Calculations on ZrSi₃ (Pm3̄m, cubic) with HSE yield a volume per atom of 16 Å^3/atom.